Computed values

Calculations on an In DB (neighbors: 2 P, 1 O) near the Al2O3/InP(001) interface (In-terminated InP) (0.5 Å into the InP from interface 1, the upper cation-terminated (001) face of InP against Al2O3, total charge +1, reaction: In-H + H on an anion → bare In + H2) with HISS (remark: one path at one site in one model; an end point may not be fully relaxed; not checked against measurements) yield an energy of the initial state relative to the neutral dangling bond alone, H2 in the gas and a hole at the valence edge of InP of -2.10 eV and an energy of the final state relative to the neutral dangling bond alone, H2 in the gas and a hole at the valence edge of InP of -1.74 eV.